DFT results

Calculations on VPtNi2Si4 (space group Pm, monoclinic) with DFT-PBEsol yield an avg. NN distance at the V site (16 neighbors) of 2.982 Å.